First-principles data

r²SCAN+rVV10 predicts that YIrC4N4 [I4/m] has a shear modulus of 18 GPa and a Young's modulus of 41 GPa.